First-principles data

Ge at the In position (site 2 of 3) in Ag2In5 (I4/mmm) (site fraction 1/25) was studied in PBEsol, where its density of states within about 0.4 eV of the Fermi level equals 0.385 states/eV per atom.
Within BLYP, Nb at the W position (7-fold site) in MoW2O8 (Amm2) (site fraction 1/6) is found to have a density of states within about 0.4 eV of the Fermi level of 0.246 states/eV per atom.
V substituting for Ta (8-fold site) in Ta2NbW4 (Cm) (1 in 8) was studied in r²SCAN, where its density of states within about 0.4 eV of the Fermi level equals 0.654 states/eV per atom.
The neutral In vacancy (4-fold site) in MgSnIn4Se8 (R3m) (28-atom simulation cell) was studied in r²SCAN, where its density of states within about 0.4 eV of the Fermi level equals 0.096 states/eV per atom.